Computed values

When IrCo5 intermetallic [P-62m] (shear strain of +2.4% between the [1-100] and [0001] directions) is calculated with r²SCAN, the net magnetic moment is 1.62 μB/atom.

When CoPtNi2 intermetallic [I-4m2] is calculated with HSE, the net magnetic moment is 1.06 μB/atom.

When HgVS2 (mercury vanadium sulfide) [Pmc21] (FM) is calculated with HISS, the net magnetic moment is 0.32 μB/atom.

We ran vdW-DF2 on RuCo3 intermetallic [P4/mmm] (constrained to the MnCo3 lattice) and found that its net magnetic moment is 1.31 μB/atom.

When Co3Pd intermetallic [P-6m2] (FM) is calculated with HSEsol, the net magnetic moment is 1.45 μB/atom.

When FeRhPt [I4mm] (+2.4% shear strain between [001] and [100]) is calculated with GGA-PBEsol (remark: not the ground state), the net magnetic moment is 0.98 μB/atom.

When MgLa2CrO6 [R-3] (-0.8% biaxial strain in the (0001) plane) is calculated with GGA-PBEsol, the net magnetic moment is 0.20 μB/atom.

We ran PBEsol+SOC on EuNi4Sb2 (europium nickel antimonide) [R-3m] and found that its net magnetic moment is 0.98 μB/atom.

We ran HSE on ordered FeI2.5Br0.5 [Cm] and found that its net magnetic moment is 1.25 μB/atom.

We ran r²SCAN on Bi2RuScO6 (bismuth ruthenium scandium oxide) [P4/mmm] and found that its net magnetic moment is 0.13 μB/atom.

We ran BEEF-vdW on Pt7Ni intermetallic [Fm-3m] (FM) and found that its net magnetic moment is 0.27 μB/atom.

We ran r²SCAN on Mn6SSeTe4 [P3m1] and found that its net magnetic moment is 2.50 μB/atom.

We ran GGA-PBEsol on Nb3Co3GeSi2 [P-6] and found that its net magnetic moment is 0.10 μB/atom.

We ran HSE03 on NiPd2Fe [P4/mmm] and found that its net magnetic moment is 1.31 μB/atom.

When CoC4N2H4Br2 [Cmmm] is calculated with HISS, the net magnetic moment is 0.08 μB/atom.

We ran HSE on NbRe2Se2Te4 [P3m1] and found that its net magnetic moment is 0.30 μB/atom.